Simulation summary

hexagonal TiB2, spin-orbit: if heavy
functional: DFT (r2SCAN)
resistivity at 300 K of a square wire 8 nm wide in r2SCAN, with any correction for spin-orbit coupling: 30.1 μΩ cm

MgCa3Ge2Te2O14 in C2/m, start: r²SCAN, carriers: holes
functional: G₀W₀@r2SCAN
hole mass by G0W0, in the lightest direction: 1.01 mₑ
hole mass by G0W0, in the heaviest direction: 5.20 mₑ
assured density-of-states mass of the holes by G0W0: 2.50 mₑ
complexity factor of the holes by G0W0: 2.2
assured complexity factor of the holes by G0W0: 2.1

MgMoO4 in P-1, temperature: 300
functional: r2SCAN+U
lattice thermal conductivity in its best direction at 300 K by the Boltzmann equation in r2SCAN+U: 2.54 W/(m K)
mean lattice thermal conductivity with one isotope of each element at 300 K by the Boltzmann equation in r2SCAN+U: 2.36 W/(m K)
share of the heat-carrying phonons' scattering that is by four-phonon collisions at 300 K by the Boltzmann equation in r2SCAN+U: 25.1 %
free path beyond which half of the heat is carried at 300 K by the Boltzmann equation in r2SCAN+U: 27.8 nm
lattice thermal conductivity along a at 300 K by the Boltzmann equation in r2SCAN+U: 2.54 W/(m K)
lattice thermal conductivity along b at 300 K by the Boltzmann equation in r2SCAN+U: 2.38 W/(m K)

Be2Ti4C5 in P-3m1
functional: DFT (r2SCAN)
phonon-limited resistivity at 300 K: 12.2 μΩ cm

Sb2Te3 in Pnma
functional: hybrid DFT (HSE06)
calculated band gap: 0.65 eV
measured: Sb2Te3 (rhombohedral, R-3m): band gap 0.3 eV

irarsite (IrAsS) in P213
functional: HSE06, on the structure from r2SCAN+rVV10
electronic permittivity in HSE06: 12.53

Ti7N8 in Fm-3m
functional: DFT (r2SCAN)
volume: 9.9 Å³/atom

Pd19Pt2Au6O30 in Cmmm
functional: DFT (r2SCAN)
net magnetic moment: 0.00 μB/atom